{"formula": "(001)-oriented Pd6CuTe surface", "sg": "C2/m", "xc": "the study of adsorption in BEEF-vdW (on RPBE's structures)", "Bayesian error estimate σ for the adsorption energy of carbon (BEEF-vdW) [eV]": 0.40, "BEEF-vdW ensemble standard deviation of the CH3 adsorption energy [eV]": 0.19, "Bayesian error estimate (BEEF-vdW) for the difference in carbon and CH3 adsorption energies [eV]": 0.43}
{"formula": "face-centered cubic cobalt", "xc": "r2SCAN", "mean E_vac for a set of vacancies [eV]": 1.81}
{"formula": "Ti3AlC4", "sg": "Pm-3m", "case": "single antimony impurity atom", "xc": "r2SCAN", "dilute heat of solution of Sb [eV]": 1.85, "enthalpy of solution of Sb at saturation [eV]": 2.01, "lattice volume change per dissolved antimony atom [Å³]": 6.0}
{"formula": "Zr35Ti36RhAl36", "sg": "R-3m", "xc": "r2SCAN", "remark": "the magnetic order is undecided", "magnetic moment per atom [Bohr magnetons per atom]": 0.01}
{"formula": "(111)-oriented GdNiC2 surface", "sg": "Amm2", "xc": "r2SCAN", "non-dissociative H2 adsorption energy with the r2SCAN functional [eV]": -0.17}
{"formula": "(101)-oriented Ti6ON2 surface", "sg": "P42/mnm", "xc": "r2SCAN", "surface energy per unit area [J/m2]": 2.53}
{"formula": "SrInP", "sg": "P4/nmm", "xc": "rev-vdW-DF2", "volume [A^3/atom]": 28.6}
{"formula": "TiGeO4", "sg": "Cmmm", "xc": "r2SCAN", "depth of the electron polaron state below the conduction band minimum [eV]": 0.61, "energy gain on self-trapping of an excess electron [eV]": 0.02}
{"formula": "CZTS (Cu2ZnSnS4)", "sg": "I-4", "xc": "HSE06+D3", "calculated band gap Eg [eV]": 1.54}
{"formula": "(010)-oriented GdMo5O8 surface", "sg": "P21/c", "xc": "r2SCAN", "surface energy per unit area [J/m2]": 1.48}
{"formula": "BeNi7Al16O32", "sg": "Cm", "xc": "r2SCAN+U", "magnetic moment per atom [Bohr magnetons per atom]": 0.04}
{"formula": "Sr23PtNb4O32", "sg": "Cm", "xc": "r2SCAN", "compression modulus [GPa]": 88}